When an O atom (bonded to 1 In and 2 Ga; 3.22 Å from the defect) at interstitial H (charge +1; as a hydroxyl; nearest metals Zn at 2.4 Å, In at 2.5 Å, Zn at 2.6 Å, Ga at 3.3 Å and Ga at 3.7 Å) in reduced-density amorphous InGaZnO<sub>4</sub> (ρ = 4.75 g cm⁻³) is calculated with LAK on r2SCAN geometries (remark: such values missed their lab check; a learned potential made the glass), the ¹⁷O quadrupole coupling C_Q (eQV_zz/h) is -4.61 MHz.